Computed values

gaseous SnMeCl2, name: dichloro(methyl)tin
functional: binary-encounter-Bethe (BEB) theory on G0W0 levels//ωB97X-D3(BJ)
remark: not checked against measurements
electron ionization (EI) cross-section peak energy: 64 eV

amorphous In-Ga oxide (In:Ga = 1:1), O atom (neighbours In at 2.01 Å (which has 5 O), In at 2.04 Å (5 O), In at 2.22 Å (6 O)), defect-free, quenched sample 7, 1 eV broadening, energy scale calibrated to ZnO's measured peak
functional: r2SCAN with a full core hole
remark: not checked against measurements; a learned potential made the glass
oxygen K-edge photoabsorption cross section at peak 1 of 4: 0.83 Mb
O K-edge XAS intensity at the top of peak 2 of 4 (as a cross section): 0.67 Mb
O K-edge absorption cross section at the 3rd of 4 peaks: 0.71 Mb
σ<sub>abs</sub> at the 4th of 4 O K-edge maxima: 0.45 Mb

elementary step SiH<sub>3</sub>CH<sub>3</sub>* → CH<sub>3</sub>* + SiH<sub>3</sub>* on NiSi(111) (Ni/Si termination) precovered with 1.9 Cp per nm², periodic surface cell of 1.54 square nanometres
functional: harmonic transition-state theory on RPBE//rev-vdW-DF2
remark: only an estimate, as no saddle converged
lg(k<sub>rev</sub>/s⁻¹) at 300 °C, site-normalised, unit coverages: -9.4
log10 of the reactive sticking coefficient at 300 °C, neglecting site blocking by the layer: -16.6

a-GaZnO (Ga:Zn = 2:1), O atom (bonded to 1 Ga and 2 Zn at 1.79 to 1.98 Å), quenched, defect-free, sample ID 7
functional: LAK on r2SCAN geometries
remark: such values missed their lab check; a learned potential made the glass
¹⁷O NMR quadrupolar coupling parameter C_Q: -4.10 MHz

hydroxylated α-quartz SiO<sub>2</sub>(10-10) with 7.6 vicinal silanols nm⁻², etch step (*O)SiF3 + HF(g) → *OH + SiF4(g) (HF breaking the last Si-O back bond, with a neighbouring group of the surface as the proton's relay; once the site has reacted with 2 HF), lateral cell size: 1.31 nm²
functional: HSE06-D3(BJ)//r2SCAN+rVV10
calculated initial thin-slab band gap including surface states: 7.29 eV
slab HOMO energy vs. vacuum before the reaction step: -9.28 eV
vacuum-aligned LUMO level of the starting slab: -2.00 eV

O2 adsorbed on Ir(111) precovered with 1.9 (Cp) per nm², 1.61 nm² cell
functional: optB88-vdW//rev-vdW-DF2
remark: the same calculation in rev-vdW-DF2 missed its lab check on clean surfaces; an adsorbed state may be short-lived; the layer has a lower arrangement that the search missed; the clean surface's cell may differ in width
change in adsorption energy relative to the clean surface (positive = weaker binding): -0.13 eV

PtCl2(CO)2 adsorbed on Si-terminated PtSi(011) (axes b < a < c) precovered with 3.8 N(CH3)2 per nm², periodic surface cell of 1.58 square nanometres
functional: RPBE//rev-vdW-DF2
remark: the same calculation in rev-vdW-DF2 missed its lab check on clean surfaces; an adsorbed state may be short-lived; it may split as it lands
adsorbate binding energy (negative = attractive): 1.10 eV

rock-salt ZnO co-doped with 8.33 at.% Na and 8.33 at.% Sc (cation basis), relaxed lattice parameters and positions (zero stress), one Zn<sub>40</sub>Na<sub>4</sub>Sc<sub>4</sub>O<sub>48</sub> SQS, no configurational averaging
functional: r2SCAN+rVV10
effective number of nearest neighbors of O: 5.8
average bond length l<sub>av</sub> of O: 2.137 Å

ordered Hf<sub>0.5</sub>Zr<sub>0.5</sub>O<sub>2</sub> (Pc, #7), N substitutional on O neighboring a N substitutional on O, polar orthorhombic phase, Hf and Zr in alternating (001) planes, charge state -1, S = 1/2, at the O site with 2 Hf and 1 Zr neighbours (mean 2.11 Å) and the O site with 2 Hf and 2 Zr neighbours (mean 2.19 Å), approximate C1 symmetry
functional: DD-PBE0 on HSE06 geometries
remark: this charge is never the stable one
summed spin population Σρ(Hf): 0.00 electrons
summed spin population Σρ(N): 0.87 electrons
summed spin population Σρ(O): 0.14 electrons
summed spin population Σρ(Zr): -0.01 electrons

gas-phase reaction Mo(N(CH3)2)4 + Si(OH)(NH2)3 → Mo(OSi(NH2)3)(N(CH3)2)3 + HN(CH3)2, second reactant: a molecular model of a silanol on nitride; surface modeled: silicon nitride
functional: PW6B95-D3(BJ)//ωB97X-D3(BJ)
remark: not checked against measurements; the new group bends back onto the metal, which a surface may not allow
ΔH of reaction at 298 K: -35.3 kJ mol⁻¹

gas-phase oxidative addition of PH<sub>3</sub> at Rh(C<sub>2</sub>H<sub>4</sub>)<sub>2</sub>(acac) to form RhH(C<sub>2</sub>H<sub>4</sub>)<sub>2</sub>(acac)(PH<sub>2</sub>), acac: acetylacetonate
functional: PBE0-D3(BJ)//ωB97X-D3(BJ)
remark: the same calculation in ωB97M-V missed its lab check on activation energies
activation enthalpy at 298 K relative to the separated reactants on the singlet surface: 46.6 kJ mol⁻¹

InGaZnO<sub>4</sub> quenched into the amorphous state at 270 K ps⁻¹, Ga atom (bonded to 5 O; 3.51 Å from the defect) at an O vacancy with one H 3.5 Å away (charge -1; as H on metal; the missing O was bonded to 1 In and 3 Zn; the metals nearest to the vacant site are In at 1.6 Å, In at 1.8 Å, Zn at 2.0 Å, Zn at 3.6 Å and In at 3.9 Å)
functional: r2SCAN
remark: not checked against measurements; a learned potential made the glass; metals trap two of the electrons, and in HSE06 such forms are almost never as stable as charge +1; includes a lasting rearrangement of the glass; without the cell's charged background, about 0.2 eV higher per unit of positive charge; with the core hole its sign may differ
initial-state Ga 1s core-level shift (CLS) from the mean Ga binding energy in the defect-free film: -0.12 eV
Ga 1s binding energy shift in the initial-state approximation, relative to the same atom without the defect: 0.03 eV

hydrogen-terminated germanium (111) with one Ge-H bond per top-layer atom, etch step (*Ge)GeBr3 + HCl(g) → *GeH + GeBr3Cl(g) (HCl breaking the last Ge-Ge back bond), lateral cell size: 1.25 nm²
functional: r2SCAN+rVV10
remark: its k-points omit Γ, so the gap may be too wide
lowest unoccupied energy level of the slab relative to vacuum after the reaction step and removal of any gaseous product: -3.20 eV

Hf1 N1 (Fm-3m, #225), In substitutional on Hf
functional: optB86b-vdW on r2SCAN geometries
remark: not checked against measurements
solution energy of In relative to bulk In and bulk Hf: 5.32 eV

the aqueous reaction HF + Si(OH)3(Ge(SiH3)3) → SiF(OH)3 + GeH(SiH3)3, undissociated molecules at 1 mol/L in pure water, no explicit solvent
functional: LC-ωPBE-D3(BJ)/SMD//B3LYP-D4
remark: checked against only a few measurements; the continuum hydrates HF too weakly
Gibbs free energy of reaction at 25 °C: -120.8 kJ mol⁻¹

ordered In<sub>0.25</sub>Al<sub>0.75</sub>As (P-43m, #215), La substitutional on Al, ordered alloy
functional: r2SCAN
d<sub>NN</sub>(La–As) at q = +1: 2.83 Å
displacement of La from the lattice site in charge state +1: 0.62 Å
d<sub>NN</sub>(La–As) at q = 0: 2.86 Å
displacement of La from the lattice site in charge state 0: 0.09 Å

bulkward diffusion of H at C54-phase TiSi<sub>2</sub>(131) (Si/Ti termination), axes a < b < c, 1.4 H atoms/nm², from its most stable site on the surface to that up to 2.15 Å deep, no tunneling
functional: BEEF-vdW + harmonic transition-state theory on rescaled rev-vdW-DF2 geometries and vibrations
remark: not checked against measurements
log10 of the rate coefficient in 1/s at 200 °C: 3.2
log10 of the rate coefficient in 1/s at 300 °C: 4.9
log10 of the rate coefficient in 1/s at 400 °C: 6.2

second intermediate in the aqueous cleavage of the Si-O bond of Si(NH2)2(OH)-OSiH3 (a cluster model of silicon oxynitride) by HF2⁻ with NH4⁺, 3 further explicit waters, etchant at 1 mol/L, its parts already together, associative path; at this point: adduct
functional: ωB97M-V/SMD//B3LYP-D4
Si-O Wiberg bond order (bond to the leaving group): 0.70
IAO net charge q(Si) of the central atom: 1.90 e
q<sub>IAO</sub>(leaving O): -1.02 e
Wiberg bond order of the new Si–F bond: 0.57

amorphous HfO<sub>2</sub> capacitor with W(110) electrodes and 6.2 excess O atoms per nm², W atom (bonded to 1 H at 1.89 Å, 1 O at 2.33 Å and 6 W at 2.67 to 3.22 Å; bonded to the added H; in the electrode's outer plane) at H on O's site (1.3 Å outside the electrode's outer plane) in a stack
functional: r2SCAN
remark: one small model of the interface; the stack has a lower, rebuilt form
Bader atomic charge Q<sub>B</sub>(W) in the electronic ground state: 0.25 e

reaction of SnCl<sub>2</sub> with HBr to form SnBrCl and HCl in the gas phase
functional: PBE0-D3(BJ)//ωB97X-D3(BJ)
remark: the same calculation in ωB97M-V missed its lab check on activation energies; the saddle lies below the separated products
activation enthalpy at 298 K relative to the separated reactants on the singlet surface: -30.4 kJ mol⁻¹

Pt on the Si site near the interface of Si<sub>3</sub>N<sub>4</sub> on Si(001), 3.9 Å deep in Si, measured from interface 1
functional: r2SCAN
remark: one site in one model; shallow levels aren't counted
charge state of lowest formation energy with E<sub>F</sub> at the silicon valence band edge: 0.00 e
most stable charge state for a Fermi level at the Si conduction-band edge: -1 e

Zn2SnO4 (P4122) with In on 3.12% of the Zn sites (7.7×10²⁰ cm⁻³), periodic array of neutral dopants, site beside 6 O, at the undoped r2SCAN lattice, site symmetry 2, no spin-orbit coupling
functional: TASK on r2SCAN geometries
remark: not checked against measurements; another form is close in energy, and other methods may prefer it
no. of mobile electrons per dopant atom: 1

GaN (P63mc) with Hg on 1.39% of the Ga sites (6.1×10²⁰ cm⁻³), periodic array of neutral dopants, at the undoped r2SCAN lattice, no spin-orbit coupling
functional: LAK on r2SCAN geometries
remark: not checked against measurements; its carriers are neither clearly free nor bound
magnetic moment per impurity atom: 0.99 μB
μ(Hg): 0.07 μB
magnetic moment on the atoms neighboring Hg: 0.43 μB

(0001) surface of β-Si<sub>3</sub>N<sub>4</sub> bearing 6.0 NH<sub>2</sub> and 6.0 NH per square nanometer, band of the scissor of NH2 bonded to Hf (mixed with the scissor of NH2 bonded to Hf and Si; 2 modes per cell) at the reacting site after the step N-HfCl(NH2)2* + NH3 → N-Hf(NH2)3* + HCl (earlier: HfCl4 binds at N-H and loses Cl as HCl, then NH3 replaces the grafted group's Cl with NH2, releasing HCl (twice)), slab model with a cell area of 1.5 nm²
functional: PBEsol
remark: not checked against measurements; the product may have lower forms; rough, from few k-points
absolute IR intensity A per cell (E ∥ surface, both directions summed): 77 km/mol

zinc blende Si<sub>0.5</sub>Ge<sub>0.5</sub>, interstitial W, ordered alloy, lowest-energy configuration along the migration path
functional: DD-r2SCAN
remark: not checked against measurements
isotropic elastic dipole in charge state 0 (positive for lattice expansion): 2.7 eV

a-GaZnO (Ga:Zn = 1:2), O atom (bonded to 1 Ga and 3 Zn; 3.28 Å from the defect) at an O vacancy (charge +2; the missing O was bonded to 4 Zn; nearest metals Zn at 2.2 Å, Zn at 2.6 Å, Zn at 2.8 Å, Ga at 3.1 Å and Zn at 3.3 Å)
functional: r2SCAN
remark: not checked against measurements; a learned potential made the glass; includes a lasting rearrangement of the glass; without the cell's charged background, about 0.2 eV higher per unit of positive charge; with the core hole its sign may differ
initial-state O 1s core-level shift (CLS) from the mean O binding energy in the defect-free film: 0.08 eV
O 1s binding energy shift in the initial-state approximation, relative to the same atom without the defect: -0.47 eV

ligand dissociation step Al(N(CH<sub>3</sub>)<sub>2</sub>)2L* → Al(N(CH<sub>3</sub>)<sub>2</sub>)L* + N(CH<sub>3</sub>)<sub>2</sub>* (L = N,N'-dimethylacetamidinate) on Al/Ru-terminated RuAl(110), Me-amd: N,N'-dimethylacetamidinate
functional: RPBE//rev-vdW-DF2
remark: the reactant is unbound in this method, so this means little
activation energy from the adsorbed reactant: 0.51 eV

Al1 Mo3 (Pm-3n, #223), vacancy-assisted Ti migration, substitutional on the Mo site, paired with V_Mo
functional: optB86b-vdW on r2SCAN geometries
remark: the same calculation in r2SCAN missed its lab check; an upper bound
activation energy of diffusion at a fixed vacancy concentration: 3.27 eV

aqueous reaction Hf(OSiH<sub>3</sub>)<sub>2</sub>(OH)-OSiH<sub>3</sub> + F⁻ (Hf–O cleavage, Hf silicate cluster model), 3 additional explicit waters, etchant concentration 1 mol/L, via initial coordination of the entering group to the metal
functional: ωB97M-V/SMD//B3LYP-D4
remark: this method missed its lab check; includes the metal's uptake of water; the metal may hold too few waters; forms with a further bridge, which can be much lower, were left out
electronic energy of the reactant complex relative to the isolated reactants: -123.0 kJ mol⁻¹
electronic energy of transition state 1 (hafnium–fluorine bond formation) referenced to the infinitely separated reactants: -101.5 kJ mol⁻¹
electronic energy change from the separated reactants to the first intermediate (metal bearing a new group other than water, bond still intact): -161.4 kJ mol⁻¹
electronic energy change from the isolated reactants to transition state 2 (2 transfers of hydrogen): -104.6 kJ mol⁻¹
second-intermediate electronic energy (bond not yet cleaved, incoming non-water group coordinated to the metal, zero at infinitely separated reactants): -132.3 kJ mol⁻¹
ΔE(TS3, Hf–O cleavage) relative to isolated reactants: -100.4 kJ mol⁻¹

clean rhodium (111) surface, ordered monolayer of the alcohol C18H38O (R-OH → RO* + ½ H2, R = octadecyl), 4.02 molecules/nm², 1 per cell
functional: optB88-vdW on rev-vdW-DF2 geometries
remark: not checked against measurements; noisy by about 0.05 eV
WF of the uncoated surface: 5.46 eV

am-Al<sub>2</sub>O<sub>3</sub> with a surface OH concentration of 7.2 per nm², O atom (bonded to H and C; accepting an H bond from O, donating 2 H bonds to O) of intact adsorbed 2,2,6,6-tetramethyl-3,5-heptanedione (enol), at a coverage of 0.45/nm²
functional: r2SCAN+rVV10
remark: one small patch, and a learned potential made the glass; the surface is metastable, as it has a lower form
bond length d(O-H): 1.00 Å
bond length d(O-C): 1.31 Å
H···A contact length of the accepted hydrogen bond (D = O): 1.96 Å
shortest donated H···O hydrogen-bond length: 1.74 Å
vertical position with respect to the top non-H surface atom prior to adsorption: -0.3 Å

SiO2 on GaN(1-100), O atom (bonded to 1 Si at 1.65 Å and 2 Ga at 1.91 to 2.19 Å; 4.8 Å from the defect's centre; 0.8 Å into the amorphous SiO2 from the interface) at an N vacancy (charge +3; 3.4 Å into the GaN from the interface) in a stack
functional: PBEsol ΔSCF on HSE06 geometries
remark: atoms' shifts narrowly missed their lab check; one small model of the interface; not converged with the cell's size
O 1s CLS vs. mean BE inside defect-free a-SiO<sub>2</sub>: 0.56 eV
oxygen 1s chemical shift excluding final-state screening, referred to the average photoemission line inside the amorphous SiO<sub>2</sub> film without the defect: 2.07 eV